First-principles data

Si(100)-(2×1), with one Cl on each dimer atom, etch step (*Si)2(*SiCl)SiCl + NH3(g) → (*Si)2(*SiCl)Si(NH2) + HCl(g) (NH3 replacing Cl), 1.18 nm² cell; HSE06-D3(BJ)//r2SCAN+rVV10 with a ωB97M-V cluster correction (remark: r2SCAN+rVV10 missed its lab check on barriers; a higher saddle may lie on the way; the saddle covers only a later part of the step); E_a from the start of the path: 0.69 eV; relative TS energy (separated reactants = 0): 0.52 eV; overall E_a (max. rise from any state to a later one, incl. desorption): 0.69 eV
model SiOCH: methylated a-SiO2, 2.8 Si-CH3 nm⁻², 1.4 OH nm⁻², reaction C5HF6O2* + H* → Hhfac at a full inhibitor layer of hexafluoroacetylacetone (enol) (bound by Hhfac + OH* → C5HO2F6* + H2O; 0.7 per nm²), 1.45 nm² supercell; rev-vdW-DF2//r2SCAN+rVV10 (remark: r2SCAN+rVV10 missed its lab check on layers' densities and losses; from a constrained structure, not a true saddle; one patch of a glass that a learned potential made; the products lie above the transition state; the saddle may be that of another motion; the slab may have a lower form); activation energy barrier: 3.53 eV